Calculated properties

formula  symmetry  method  mass density [g/cm3]  signed distance to the hull of all other phases (positive above) [meV per atom]  atomization energy per atom [eV per atom]  electronic density of states at the Fermi level N(EF) [per eV per atom]
BaCd2  Imma  r2SCAN  6.30  -43  1.77  0.58